Simulation summary

P21/c-HfO2 (polar-phase (111) in-plane lattice, ε∥ = +1%, this phase in its lowest-energy epitaxial orientation) was studied in r2SCAN (remark: not checked against measurements), where its min(apc, bpc, cpc) equals 4.923 Å, its intermediate pseudocubic lattice parameter equals 5.085 Å and its long-axis lattice parameter of the pseudocubic cell equals 5.290 Å.

Within r2SCAN, centrosymmetric orthorhombic (Pbcn) HfO2 with Mg dopants on 3.12% of the metal sites and dopant-compensating vacancies on 1.56% of the O sites (relaxed lattice parameters and positions (zero stress), one Hf31MgO63 SQS, no configurational averaging) (remark: not checked against measurements) is found to have a min(apc, bpc, cpc) of 4.906 Å, an intermediate pseudocubic lattice parameter of 5.223 Å and a long-axis lattice parameter of the pseudocubic cell of 5.729 Å.

Within PBEsol, Hf0.5Zr0.5O2 in the tetragonal P42/nmc structure with Gd replacing 6.25% of the cations, charge-balanced by vacancies on 1.56% of the O sites (film constrained in plane to the (111) net of the polar phase, biaxially strained by -3%, own lowest-energy orientation, alloy modeled by one Hf15Zr15Gd2O63 SQS) (remark: not checked against measurements; the tetragonal cell is distorted, and is tetragonal only on average) is found to have a min(apc, bpc, cpc) of 5.107 Å, an intermediate pseudocubic lattice parameter of 5.117 Å and a long-axis lattice parameter of the pseudocubic cell of 5.213 Å.

Ge-doped Pbcn Hf0.5Zr0.5O2 (18.8 cat.% Ge) (relaxed lattice parameters and positions (zero stress), one Hf13Zr13Ge6O64 SQS, no configurational averaging) was studied in r2SCAN+rVV10 (remark: not checked against measurements), where its min(apc, bpc, cpc) equals 4.940 Å, its intermediate pseudocubic lattice parameter equals 5.047 Å and its long-axis lattice parameter of the pseudocubic cell equals 5.379 Å.